{"formula": "θ-aluminium oxide(110)", "sg": "C2/m", "case": "d_slab = 8.6 Å", "xc": "SevenNet-0 (machine-learned potential)", "surface energy σ [J/m^2]": 1.73, "experiment": "Al2O3 (phase not stated): mean surface energy = 0.905 J/m² (polycrystal)"}
{"formula": "ordered Hf₀.₅Zr₀.₅Au₂(100)", "sg": "C2/m", "case": "d_slab = 17.4 Å", "xc": "PBE", "remark": "doubtful: it includes the strain energy of another functional's geometry", "surface energy σ [J/m^2]": 1.68}
{"formula": "TaWMo(010)", "sg": "Fmm2", "case": "d_slab = 9.1 Å", "xc": "EAM (force field)", "surface energy σ [J/m^2]": 2.25}
{"formula": "Mg2SSe", "sg": "P3m1", "case": "(11-20) surface, 8.3 Å film", "xc": "PBE+D3(BJ)", "remark": "doubtful: it includes the strain energy of another functional's geometry", "surface energy σ [J/m^2]": 0.70}
{"formula": "zinc(II) selenide(110)", "case": "d_slab = 6.0 Å", "xc": "PBE", "surface energy σ [J/m^2]": 0.43, "experiment": "surface energy = 0.6 J/m² ((110) face, fracture energy, fracture experiments)"}
{"formula": "Fe₂Co₃Ga(110)", "sg": "P4/mmm", "case": "d_slab = 8.0 Å", "xc": "PET-OMat-S (machine-learned potential)", "surface energy σ [J/m^2]": 1.96}
{"formula": "Li₂AgGe(110)", "sg": "Fm3̄m", "case": "d_slab = 4.4 Å", "xc": "PET-OMat-S (machine-learned potential)", "surface energy σ [J/m^2]": 0.51}
{"formula": "InGaNAs(112̄0)", "sg": "P3m1", "case": "d_slab = 3.8 Å", "xc": "PBE", "remark": "doubtful: it includes the strain energy of another functional's geometry", "surface energy σ [J/m^2]": 0.40}
{"formula": "Al₃PAs₂(100)", "sg": "I4̄m2", "case": "d_slab = 9.9 Å", "xc": "LDA", "surface energy σ [J/m^2]": 0.96}
{"formula": "WGeSi(100)", "sg": "I4mm", "case": "d_slab = 8.2 Å", "xc": "LDA", "remark": "doubtful: it includes the strain energy of another functional's geometry", "surface energy σ [J/m^2]": 2.66}
{"formula": "Li₂TaSbO₆(112̄0)", "sg": "R3̄", "case": "d_slab = 5.2 Å", "xc": "PBE", "surface energy σ [J/m^2]": 0.91}
{"formula": "chalcopyrite copper gallium selenide(110)", "case": "d_slab = 17.7 Å", "xc": "PBE", "remark": "doubtful: it includes the strain energy of another functional's geometry", "surface energy σ [J/m^2]": 0.32}
{"formula": "WC-type niobium mononitride(112̄0)", "case": "d_slab = 5.9 Å", "xc": "r2SCAN+rVV10", "remark": "doubtful: it includes the strain energy of another functional's geometry", "surface energy σ [J/m^2]": 3.48}
{"formula": "fcc titanium(111)", "case": "d_slab = 14.2 Å", "xc": "PBE", "surface energy σ [J/m^2]": 1.83, "experiment": "Ti (P63/mmc): mean surface energy = 1.7 J/m²"}
{"formula": "niobium(IV) carbide(101̄0)", "sg": "P6₃/mmc", "case": "d_slab = 9.6 Å", "xc": "PET-MAD-S 1.6 (machine-learned potential)", "surface energy σ [J/m^2]": 2.31, "experiment": "NbC (Fm-3m): mean surface energy = 2.35 J/m²"}
{"formula": "rutile-type iridium dioxide(100)", "case": "d_slab = 6.7 Å", "xc": "PBEsol", "surface energy σ [J/m^2]": 2.24}
{"formula": "ordered Zr₀.₂Ti₀.₈N(001)", "sg": "I4/m", "case": "d_slab = 4.3 Å", "xc": "PBEsol", "remark": "doubtful: it includes the strain energy of another functional's geometry", "surface energy σ [J/m^2]": 1.57}
{"formula": "molybdenum(111)", "case": "d_slab = 5.4 Å", "xc": "PBE", "remark": "doubtful: it includes the strain energy of another functional's geometry", "surface energy σ [J/m^2]": 3.12, "experiment": "Mo (Im-3m): mean surface energy = 1.96 J/m² (solid at melting point)"}
{"formula": "sinoite (disilicon dinitride oxide)", "case": "(110)-oriented surface, d_slab = 9.4 Å", "xc": "PET-OMAD-S (machine-learned potential)", "surface energy σ [J/m^2]": 1.92}
{"formula": "β-Si3N4", "sg": "P63/m", "case": "(0001) surface, 5.9 Å film", "xc": "SevenNet-0+D3(BJ) (machine-learned potential)", "surface energy σ [J/m^2]": 3.02, "experiment": "Si3N4 (phase not stated): mean surface energy = 1.8 J/m² (clean powder surface)"}
{"formula": "ordered Sc₀.₈Al₀.₂N(100)", "sg": "C2/m", "case": "d_slab = 9.1 Å", "xc": "PBE", "surface energy σ [J/m^2]": 3.30}
{"formula": "Mg₄InSb(112̄0)", "sg": "R3̄m", "case": "d_slab = 4.8 Å", "xc": "MACE-MPA-0 (machine-learned potential)", "surface energy σ [J/m^2]": 0.48}
{"formula": "TaNbAsP", "sg": "Imm2", "case": "(010) surface, 10.2 Å film", "xc": "r2SCAN", "surface energy σ [J/m^2]": 2.65}
{"formula": "elemental silver(101̄1)", "sg": "R3̄m", "case": "d_slab = 7.4 Å", "xc": "PET-MAD-S 1.6 (machine-learned potential)", "surface energy σ [J/m^2]": 0.96, "experiment": "Ag (Fm-3m): mean surface energy = 1.14 J/m² (crystal-vapor)"}
{"formula": "orthorhombic NiGe", "sg": "Pnma", "case": "(100) surface, 10.6 Å film", "xc": "RPBE", "surface energy σ [J/m^2]": 1.62}
{"formula": "RuP", "sg": "Pnma", "case": "(100) surface, 11.0 Å film", "xc": "PBE", "remark": "doubtful: it includes the strain energy of another functional's geometry", "surface energy σ [J/m^2]": 2.23}
{"formula": "FeB4", "sg": "Pnnm", "case": "(010) surface, 5.3 Å film", "xc": "PBE", "remark": "doubtful: it includes the strain energy of another functional's geometry", "surface energy σ [J/m^2]": 3.67}
{"formula": "delafossite silver aluminum oxide(112̄0)", "sg": "R3̄m", "case": "d_slab = 8.6 Å", "xc": "SevenNet-l3i5 (machine-learned potential)", "surface energy σ [J/m^2]": 1.03}
{"formula": "chalcopyrite MgSiAs2", "sg": "I-42d", "case": "(110) surface, 4.2 Å film", "xc": "PET-OMAD-S (machine-learned potential)", "surface energy σ [J/m^2]": 0.61}
{"formula": "B-tantalum(V) oxide(001)", "case": "d_slab = 8.1 Å", "xc": "r2SCAN", "surface energy σ [J/m^2]": 1.72}
{"formula": "CoCu(101̄0)", "sg": "P6₃/mmc", "case": "d_slab = 4.3 Å", "xc": "SevenNet-0 (machine-learned potential)", "surface energy σ [J/m^2]": 1.68}
{"formula": "rock-salt LiCl", "sg": "Fm-3m", "case": "(110) surface, 3.6 Å film", "xc": "r2SCAN", "surface energy σ [J/m^2]": 0.30}